First-principles data

Crystal; Symmetry; Theory; Remark; Formation energy per atom [eV atom⁻¹]
Ge5Si; P-62m; DFT (LDA); -; 0.02
Cs6OBr4; R-3c; DFT-r2SCAN; -; -1.88
Ca3PtNi6B2; R-3m; DFT-PBE; -; -0.48
TaRuAgAl; F-43m; DFT-PBEsol; doubtful: it includes the strain energy of another functional's geometry; -0.08
Sn2Se3Te; P3m1; r2SCAN+rVV10; doubtful: it includes the strain energy of another functional's geometry; -0.12
Y2ScInN4; P2/m; DFT-PBEsol; -; -1.39
DyTiCo11; Imm2; DFT-PBE; -; -0.14
GeSi4C5; R3m; PET-OMAD-S (machine-learned potential); -; -0.13